[DFT (LDA)] FePd2Pt2 (space group Cm): net magnetic moment = 0.81 μB per atom
[DFT-HSE06] FeCoNi2 (10-10) surface (space group P-3m1, no. 164), 6.4 Å thick: net magnetic moment = 1.62 μB per atom
[TM] Co2PdNi2 (10-11) surface (space group R-3m, no. 166), 4.4 Å thick: net magnetic moment = 1.10 μB per atom
[DFT (LDA)] TiRuFeGe (space group F-43m), (110) surface, 6.2 Å film: net magnetic moment = 0.21 μB per atom